First-principles data

| formula | space group | experimental value | theory | result |
|---|---|---|---|---|
| monoclinic potassium metaphosphate (KPO3) | #14 | KPO3 (phase not stated): density = 2.392 g/cm³ | DFT (r2SCAN) | crystallographic density D_x 2.61 g/cm³; energy relative to competing phases -75 meV/atom; atomisation energy per atom 5.00 eV atom⁻¹ |
| tetragonal RaTiN2 | #129 | - | DFT (r2SCAN) | crystallographic density D_x 7.43 g/cm³; energy relative to competing phases -107 meV/atom; atomisation energy per atom 5.32 eV atom⁻¹ |
| cubic K3SbTe4 | #217 | - | r2SCAN+rVV10 | crystallographic density D_x 4.15 g/cm³; energy relative to competing phases 20 meV/atom; atomisation energy per atom 2.76 eV atom⁻¹ |
| tetragonal AuSn4 | #124 | AuSn4 (Aea2): density = 8.931 g/cm³ (297.8 K, specific gravity of alloy at this composition) | r2SCAN+rVV10 | crystallographic density D_x 9.01 g/cm³; energy relative to competing phases 130 meV/atom; atomisation energy per atom 3.47 eV atom⁻¹; total DOS at the Fermi energy 0.42 per eV per atom |
| trigonal Ba2Mg4Cu11 | #164 | - | DFT (r2SCAN) | crystallographic density D_x 5.08 g/cm³; atomisation energy per atom 3.24 eV atom⁻¹; total DOS at the Fermi energy 0.533 per eV per atom |
| tetragonal ScVIr5P2 | #123 | - | DFT (PBEsol) | crystallographic density D_x 14.52 g/cm³; total DOS at the Fermi energy 0.59 per eV per atom |
| tetragonal rubidium indium diselenide (RbInSe2) | #122 | - | r2SCAN+rVV10 | crystallographic density D_x 4.50 g/cm³; energy relative to competing phases 48 meV/atom; atomisation energy per atom 3.28 eV atom⁻¹ |
| monoclinic zirconium nitride fluoride (ZrNF) | #14 | - | r2SCAN+rVV10 | crystallographic density D_x 5.47 g/cm³; energy relative to competing phases -89 meV/atom; atomisation energy per atom 6.78 eV atom⁻¹ |
| Hf2AuBe2 | P4/mbm | - | DFT (r2SCAN) | crystallographic density D_x 12.62 g/cm³; energy relative to competing phases -69 meV/atom; atomisation energy per atom 5.22 eV atom⁻¹; total DOS at the Fermi energy 0.38 per eV per atom |
| orthorhombic CsZnInTe3 | #38 | - | DFT (r2SCAN) | crystallographic density D_x 5.04 g/cm³; atomisation energy per atom 2.67 eV atom⁻¹ |
| A15 Ti3Sb | - | - | DFT (r2SCAN) | crystallographic density D_x 6.15 g/cm³; energy relative to competing phases -38 meV/atom; total DOS at the Fermi energy 0.64 per eV per atom |
| RuZn3 | Pm-3m | - | DFT (r2SCAN) | crystallographic density D_x 9.24 g/cm³; energy relative to competing phases -28 meV/atom; atomisation energy per atom 2.85 eV atom⁻¹; total DOS at the Fermi energy 0.33 per eV per atom |
| tetragonal sodium tetrathiostannate (Na4SnS4) | #114 | density = 2.637 g/cm³ (tetragonal, calculated from the measured cell, X-ray) | r2SCAN+rVV10 | crystallographic density D_x 2.69 g/cm³; energy relative to competing phases -26 meV/atom; atomisation energy per atom 3.41 eV atom⁻¹ |
| η-molybdenum monocarbide | - | MoC (phase not stated): density = 9.15 g/cm³ (calculated from X-ray cell) | DFT (r2SCAN) | crystallographic density D_x 8.67 g/cm³; energy relative to competing phases 258 meV/atom; atomisation energy per atom 6.52 eV atom⁻¹; total DOS at the Fermi energy 0.36 per eV per atom |
| rhombohedral Sc2TlC | #166 | - | DFT (r2SCAN) | crystallographic density D_x 6.83 g/cm³; energy relative to competing phases -1 meV/atom; atomisation energy per atom 5.07 eV atom⁻¹; total DOS at the Fermi energy 0.26 per eV per atom |
| Al(N3)Cl2 | C2/m | - | r2SCAN+rVV10 | crystallographic density D_x 2.21 g/cm³; energy relative to competing phases 280 meV/atom; atomisation energy per atom 4.21 eV atom⁻¹ |